{"compound": "W2MoTe3SSe2", "system": "sheet", "method": "DFT-r2SCAN", "average electron effective mass [m₀]": 0.44}